Computed values

compound & space group & case & method & formation energy of a 5 nm particle, from slabs that a learned potential alone relaxed [eV per atom] \\
\hline
ScGeTe & I4/mmm & - & r²SCAN+rVV10, with faces that PET-OMat relaxed and DFT didn't & -0.800 \\
Th2Rh2In & P4/mbm & - & r²SCAN, with faces that PET-OMat relaxed and DFT didn't & -0.734 \\
beta-B2O3 & - & - & r²SCAN, with faces that PET-OMat relaxed and DFT didn't & -2.478 \\
BaPuN2 & R-3m & - & r²SCAN, with faces that PET-OMat relaxed and DFT didn't & -1.126 \\
LiSc2CCl2 & P-3m1 & face: (0 0 1) & r²SCAN, with faces that PET-OMat relaxed and DFT didn't & -1.541 \\
Ti2InB2 & P-6m2 & face: (0 0 1) & PBE, with faces that PET-OMat relaxed and DFT didn't & -0.555 \\
CsGdO2 & R-3m & - & r²SCAN, with faces that PET-OMat relaxed and DFT didn't & -2.768 \\
BaZnF4 & Cmc21 & - & r²SCAN, with faces that PET-OMat relaxed and DFT didn't & -3.359 \\
tetragonal YNbO4 & - & - & BEEF-vdW, with faces that PET-OMat relaxed and DFT didn't & -3.115 \\